First-principles data

Crystal & Symmetry & Functional & Remark & Highest phonon wavenumber at q = 0 (without LO–TO splitting) [1/cm] \\
\hline
cubic VCoSi & F$\bar{4}$3m, no. 216 & PET-OMat-S (machine-learned potential) & without LO-TO splitting & 356 \\
tetragonal InGa$_{2}$AlP$_{4}$ & P$\bar{4}$2m, no. 111 & DFT-PBEsol & without LO-TO splitting & 420 \\